Computed values

At the binary-encounter-Bethe (BEB) theory on Hartree-Fock orbitals with an ωB97M-V threshold level, gaseous Hdmamp (name: 1-dimethylamino-2-methyl-2-propanol) (remark: not checked against measurements) shows an electron-impact total ionization cross section (TICS) at 10 eV of 0.233 Å², an electron-impact total ionization cross section (TICS) at 12 eV of 0.571 Å², an electron-impact total ionization cross section (TICS) at 15 eV of 1.71 Å², an electron-impact total ionization cross section (TICS) at 20 eV of 5.57 Å², an electron-impact total ionization cross section (TICS) at 30 eV of 11.9 Å² and an electron-impact total ionization cross section (TICS) at 50 eV of 17.7 Å².
According to binary-encounter-Bethe (BEB) theory on Hartree-Fock orbitals with an ωB97M-V threshold, gaseous SnH2(OMe) (name: dihydrido(methoxo)tin) (remark: not checked against measurements) has an electron-impact total ionization cross section (TICS) at 10 eV of 0.271 Å², an electron-impact total ionization cross section (TICS) at 12 eV of 0.594 Å², an electron-impact total ionization cross section (TICS) at 15 eV of 1.63 Å², an electron-impact total ionization cross section (TICS) at 20 eV of 3.61 Å², an electron-impact total ionization cross section (TICS) at 30 eV of 6.46 Å² and an electron-impact total ionization cross section (TICS) at 50 eV of 8.60 Å².
According to binary-encounter-Bethe (BEB) theory on Hartree-Fock orbitals with an ωB97M-V threshold, gaseous PH2(OEt) (name: ethoxyphosphine) (remark: not checked against measurements) has an electron-impact total ionization cross section (TICS) at 10 eV of 0.0181 Å², an electron-impact total ionization cross section (TICS) at 12 eV of 0.377 Å², an electron-impact total ionization cross section (TICS) at 15 eV of 1.26 Å², an electron-impact total ionization cross section (TICS) at 20 eV of 3.47 Å², an electron-impact total ionization cross section (TICS) at 30 eV of 6.95 Å² and an electron-impact total ionization cross section (TICS) at 50 eV of 9.90 Å².
According to binary-encounter-Bethe (BEB) theory on Hartree-Fock orbitals with an ωB97M-V threshold, gaseous NiCl2(NCMe) (name: (acetonitrile)dichloronickel) (remark: not checked against measurements; Hartree-Fock's electronic state may differ from DFT's) has an electron-impact total ionization cross section (TICS) at 10 eV of 0.00496 Å², an electron-impact total ionization cross section (TICS) at 12 eV of 0.395 Å², an electron-impact total ionization cross section (TICS) at 15 eV of 2.19 Å², an electron-impact total ionization cross section (TICS) at 20 eV of 5.23 Å², an electron-impact total ionization cross section (TICS) at 30 eV of 9.74 Å² and an electron-impact total ionization cross section (TICS) at 50 eV of 13.7 Å².
According to binary-encounter-Bethe (BEB) theory on Hartree-Fock orbitals with an ωB97M-V threshold, gaseous InBr3(py) (name: tribromo(pyridine)indium) (remark: not checked against measurements) has an electron-impact total ionization cross section (TICS) at 10 eV of 0.0566 Å², an electron-impact total ionization cross section (TICS) at 12 eV of 1.49 Å², an electron-impact total ionization cross section (TICS) at 15 eV of 5.40 Å², an electron-impact total ionization cross section (TICS) at 20 eV of 11.3 Å², an electron-impact total ionization cross section (TICS) at 30 eV of 19.2 Å² and an electron-impact total ionization cross section (TICS) at 50 eV of 25.5 Å².
At the binary-encounter-Bethe (BEB) theory on Hartree-Fock orbitals with an ωB97M-V threshold level, gaseous W(O)H (name: hydridooxotungsten) (remark: not checked against measurements; Hartree-Fock's electronic state may differ from DFT's) shows an electron-impact total ionization cross section (TICS) at 10 eV of 0.169 Å², an electron-impact total ionization cross section (TICS) at 12 eV of 0.469 Å², an electron-impact total ionization cross section (TICS) at 15 eV of 1.30 Å², an electron-impact total ionization cross section (TICS) at 20 eV of 2.91 Å², an electron-impact total ionization cross section (TICS) at 30 eV of 4.90 Å² and an electron-impact total ionization cross section (TICS) at 50 eV of 6.34 Å².
According to binary-encounter-Bethe (BEB) theory on Hartree-Fock orbitals with an ωB97M-V threshold, gaseous SeH(NCO) (name: hydrido(isocyanato)selenium) (remark: not checked against measurements) has an electron-impact total ionization cross section (TICS) at 10 eV of 0.125 Å², an electron-impact total ionization cross section (TICS) at 12 eV of 0.490 Å², an electron-impact total ionization cross section (TICS) at 15 eV of 1.26 Å², an electron-impact total ionization cross section (TICS) at 20 eV of 2.80 Å², an electron-impact total ionization cross section (TICS) at 30 eV of 5.34 Å² and an electron-impact total ionization cross section (TICS) at 50 eV of 7.54 Å².
According to binary-encounter-Bethe (BEB) theory on Hartree-Fock orbitals with an ωB97M-V threshold, gaseous Fe(NO)2 (name: dinitrosyliron) (remark: not checked against measurements; its ionization threshold is unsure; Hartree-Fock's electronic state may differ from DFT's; spin-contaminated) has an electron-impact total ionization cross section (TICS) at 10 eV of 0.0462 Å², an electron-impact total ionization cross section (TICS) at 12 eV of 0.297 Å², an electron-impact total ionization cross section (TICS) at 15 eV of 0.865 Å², an electron-impact total ionization cross section (TICS) at 20 eV of 2.10 Å², an electron-impact total ionization cross section (TICS) at 30 eV of 4.55 Å² and an electron-impact total ionization cross section (TICS) at 50 eV of 7.06 Å².
At the binary-encounter-Bethe (BEB) theory on Hartree-Fock orbitals with an ωB97M-V threshold level, gaseous GaMeI2 (name: diiodo(methyl)gallium) (remark: not checked against measurements) shows an electron-impact total ionization cross section (TICS) at 10 eV of 0.151 Å², an electron-impact total ionization cross section (TICS) at 12 eV of 1.54 Å², an electron-impact total ionization cross section (TICS) at 15 eV of 4.33 Å², an electron-impact total ionization cross section (TICS) at 20 eV of 8.35 Å², an electron-impact total ionization cross section (TICS) at 30 eV of 12.9 Å² and an electron-impact total ionization cross section (TICS) at 50 eV of 15.8 Å².
According to binary-encounter-Bethe (BEB) theory on Hartree-Fock orbitals with an ωB97M-V threshold, gaseous PO(OMe)2 (name: dimethoxooxophosphorus) (remark: not checked against measurements) has an electron-impact total ionization cross section (TICS) at 10 eV of 0.0879 Å², an electron-impact total ionization cross section (TICS) at 12 eV of 0.233 Å², an electron-impact total ionization cross section (TICS) at 15 eV of 0.790 Å², an electron-impact total ionization cross section (TICS) at 20 eV of 2.79 Å², an electron-impact total ionization cross section (TICS) at 30 eV of 6.64 Å² and an electron-impact total ionization cross section (TICS) at 50 eV of 10.4 Å².
At the binary-encounter-Bethe (BEB) theory on Hartree-Fock orbitals with an ωB97M-V threshold level, gaseous Zn(OH)(dmap) (name: (1-dimethylamino-2-propoxo)(hydroxo)zinc) (remark: not checked against measurements) shows an electron-impact total ionization cross section (TICS) at 10 eV of 0.135 Å², an electron-impact total ionization cross section (TICS) at 12 eV of 0.503 Å², an electron-impact total ionization cross section (TICS) at 15 eV of 1.82 Å², an electron-impact total ionization cross section (TICS) at 20 eV of 5.59 Å², an electron-impact total ionization cross section (TICS) at 30 eV of 11.9 Å² and an electron-impact total ionization cross section (TICS) at 50 eV of 18.0 Å².
At the binary-encounter-Bethe (BEB) theory on Hartree-Fock orbitals with an ωB97M-V threshold level, gaseous AlCl2(NiPr2) (name: dichloro(diisopropylamido)aluminium) (remark: not checked against measurements) shows an electron-impact total ionization cross section (TICS) at 10 eV of 0.251 Å², an electron-impact total ionization cross section (TICS) at 12 eV of 0.577 Å², an electron-impact total ionization cross section (TICS) at 15 eV of 2.54 Å², an electron-impact total ionization cross section (TICS) at 20 eV of 8.43 Å², an electron-impact total ionization cross section (TICS) at 30 eV of 17.1 Å² and an electron-impact total ionization cross section (TICS) at 50 eV of 24.4 Å².
According to binary-encounter-Bethe (BEB) theory on Hartree-Fock orbitals with an ωB97M-V threshold, gaseous PtI2 (name: platinum diiodide) (remark: not checked against measurements; its ionization threshold is unsure; Hartree-Fock's electronic state may differ from DFT's) has an electron-impact total ionization cross section (TICS) at 10 eV of 0.432 Å², an electron-impact total ionization cross section (TICS) at 12 eV of 1.72 Å², an electron-impact total ionization cross section (TICS) at 15 eV of 4.51 Å², an electron-impact total ionization cross section (TICS) at 20 eV of 8.35 Å², an electron-impact total ionization cross section (TICS) at 30 eV of 12.7 Å² and an electron-impact total ionization cross section (TICS) at 50 eV of 15.4 Å².
According to binary-encounter-Bethe (BEB) theory on Hartree-Fock orbitals with an ωB97M-V threshold, gaseous WPhF5 (name: pentafluoro(phenyl)tungsten) (remark: not checked against measurements; Hartree-Fock's electronic state may differ from DFT's) has an electron-impact total ionization cross section (TICS) at 10 eV of 0.0441 Å², an electron-impact total ionization cross section (TICS) at 12 eV of 0.612 Å², an electron-impact total ionization cross section (TICS) at 15 eV of 1.61 Å², an electron-impact total ionization cross section (TICS) at 20 eV of 4.11 Å², an electron-impact total ionization cross section (TICS) at 30 eV of 9.98 Å² and an electron-impact total ionization cross section (TICS) at 50 eV of 16.0 Å².
According to binary-encounter-Bethe (BEB) theory on Hartree-Fock orbitals with an ωB97M-V threshold, gaseous MoF2Cl2 (name: dichlorodifluoromolybdenum) (remark: not checked against measurements; Hartree-Fock's electronic state may differ from DFT's) has an electron-impact total ionization cross section (TICS) at 10 eV of 0.0534 Å², an electron-impact total ionization cross section (TICS) at 12 eV of 0.291 Å², an electron-impact total ionization cross section (TICS) at 15 eV of 0.925 Å², an electron-impact total ionization cross section (TICS) at 20 eV of 3.11 Å², an electron-impact total ionization cross section (TICS) at 30 eV of 6.78 Å² and an electron-impact total ionization cross section (TICS) at 50 eV of 10.1 Å².
According to binary-encounter-Bethe (BEB) theory on Hartree-Fock orbitals with an ωB97M-V threshold, gaseous MgEt(OH) (name: ethyl(hydroxo)magnesium) (remark: not checked against measurements) has an electron-impact total ionization cross section (TICS) at 10 eV of 0.184 Å², an electron-impact total ionization cross section (TICS) at 12 eV of 0.578 Å², an electron-impact total ionization cross section (TICS) at 15 eV of 1.75 Å², an electron-impact total ionization cross section (TICS) at 20 eV of 4.12 Å², an electron-impact total ionization cross section (TICS) at 30 eV of 7.35 Å² and an electron-impact total ionization cross section (TICS) at 50 eV of 9.88 Å².
At the binary-encounter-Bethe (BEB) theory on Hartree-Fock orbitals with an ωB97M-V threshold level, gaseous BHI (name: hydridoiodoboron) (remark: not checked against measurements) shows an electron-impact total ionization cross section (TICS) at 10 eV of 0.262 Å², an electron-impact total ionization cross section (TICS) at 12 eV of 0.890 Å², an electron-impact total ionization cross section (TICS) at 15 eV of 2.28 Å², an electron-impact total ionization cross section (TICS) at 20 eV of 4.23 Å², an electron-impact total ionization cross section (TICS) at 30 eV of 6.46 Å² and an electron-impact total ionization cross section (TICS) at 50 eV of 7.71 Å².
According to binary-encounter-Bethe (BEB) theory on Hartree-Fock orbitals with an ωB97M-V threshold, gaseous AlBr3(thf) (name: tribromo(tetrahydrofuran)aluminium) (remark: not checked against measurements) has an electron-impact total ionization cross section (TICS) at 10 eV of 0.0216 Å², an electron-impact total ionization cross section (TICS) at 12 eV of 0.998 Å², an electron-impact total ionization cross section (TICS) at 15 eV of 4.20 Å², an electron-impact total ionization cross section (TICS) at 20 eV of 9.92 Å², an electron-impact total ionization cross section (TICS) at 30 eV of 17.6 Å² and an electron-impact total ionization cross section (TICS) at 50 eV of 23.7 Å².
At the binary-encounter-Bethe (BEB) theory on Hartree-Fock orbitals with an ωB97M-V threshold level, gaseous ZrI4 (name: zirconium tetraiodide) (remark: not checked against measurements; Hartree-Fock's electronic state may differ from DFT's) shows an electron-impact total ionization cross section (TICS) at 10 eV of 0.301 Å², an electron-impact total ionization cross section (TICS) at 12 eV of 2.10 Å², an electron-impact total ionization cross section (TICS) at 15 eV of 7.23 Å², an electron-impact total ionization cross section (TICS) at 20 eV of 13.8 Å², an electron-impact total ionization cross section (TICS) at 30 eV of 20.6 Å² and an electron-impact total ionization cross section (TICS) at 50 eV of 24.2 Å².
At the binary-encounter-Bethe (BEB) theory on Hartree-Fock orbitals with an ωB97M-V threshold level, gaseous MoHCl2 (name: dichlorohydridomolybdenum) (remark: not checked against measurements; Hartree-Fock's electronic state may differ from DFT's) shows an electron-impact total ionization cross section (TICS) at 10 eV of 0.0640 Å², an electron-impact total ionization cross section (TICS) at 12 eV of 0.238 Å², an electron-impact total ionization cross section (TICS) at 15 eV of 1.42 Å², an electron-impact total ionization cross section (TICS) at 20 eV of 4.28 Å², an electron-impact total ionization cross section (TICS) at 30 eV of 7.81 Å² and an electron-impact total ionization cross section (TICS) at 50 eV of 10.5 Å².
According to binary-encounter-Bethe (BEB) theory on Hartree-Fock orbitals with an ωB97M-V threshold, gaseous AlMe2Ph (name: dimethyl(phenyl)aluminium) (remark: not checked against measurements) has an electron-impact total ionization cross section (TICS) at 10 eV of 0.368 Å², an electron-impact total ionization cross section (TICS) at 12 eV of 1.40 Å², an electron-impact total ionization cross section (TICS) at 15 eV of 3.51 Å², an electron-impact total ionization cross section (TICS) at 20 eV of 8.34 Å², an electron-impact total ionization cross section (TICS) at 30 eV of 15.1 Å² and an electron-impact total ionization cross section (TICS) at 50 eV of 20.6 Å².
According to binary-encounter-Bethe (BEB) theory on Hartree-Fock orbitals with an ωB97M-V threshold, gaseous IrI3 (name: iridium triiodide) (remark: not checked against measurements; its ionization threshold is unsure; Hartree-Fock's electronic state may differ from DFT's; a ground state's spin is unsure) has an electron-impact total ionization cross section (TICS) at 10 eV of 0.796 Å², an electron-impact total ionization cross section (TICS) at 12 eV of 2.78 Å², an electron-impact total ionization cross section (TICS) at 15 eV of 6.35 Å², an electron-impact total ionization cross section (TICS) at 20 eV of 11.6 Å², an electron-impact total ionization cross section (TICS) at 30 eV of 17.4 Å² and an electron-impact total ionization cross section (TICS) at 50 eV of 20.8 Å².
According to binary-encounter-Bethe (BEB) theory on Hartree-Fock orbitals with an ωB97M-V threshold, gaseous SnCl2(NMe3) (name: dichloro(trimethylamine)tin) (remark: not checked against measurements) has an electron-impact total ionization cross section (TICS) at 10 eV of 0.299 Å², an electron-impact total ionization cross section (TICS) at 12 eV of 0.951 Å², an electron-impact total ionization cross section (TICS) at 15 eV of 3.25 Å², an electron-impact total ionization cross section (TICS) at 20 eV of 7.79 Å², an electron-impact total ionization cross section (TICS) at 30 eV of 14.2 Å² and an electron-impact total ionization cross section (TICS) at 50 eV of 19.4 Å².
At the binary-encounter-Bethe (BEB) theory on Hartree-Fock orbitals with an ωB97M-V threshold level, gaseous SbH2(NHMe) (name: dihydrido(methylamido)antimony) (remark: not checked against measurements) shows an electron-impact total ionization cross section (TICS) at 10 eV of 0.299 Å², an electron-impact total ionization cross section (TICS) at 12 eV of 1.04 Å², an electron-impact total ionization cross section (TICS) at 15 eV of 2.40 Å², an electron-impact total ionization cross section (TICS) at 20 eV of 4.82 Å², an electron-impact total ionization cross section (TICS) at 30 eV of 8.10 Å² and an electron-impact total ionization cross section (TICS) at 50 eV of 10.4 Å².